First-principles data

formula, system, functional, remark, initial-state In 1s binding-energy shift (relative to its element's mean in the defect-free film) [eV], initial-state In 1s binding-energy shift (relative to the same atom without the defect) [eV]
InGaZnO4 in a low-density amorphous state at 5.24 g/cm³, "In atom (bonded to 5 O; 3.63 Å from the defect) at interstitial H (charge -1; as H on metal; nearest metals Ga at 1.6 Å, Zn at 2.4 Å, Zn at 2.4 Å, Zn at 2.8 Å and In at 3.0 Å)", r²SCAN, "not checked against measurements; a learned potential made the glass; usually not the lowest form at this charge; without the cell's charged background, about 0.2 eV higher per unit of positive charge; with the core hole its sign may differ", -0.51, -0.07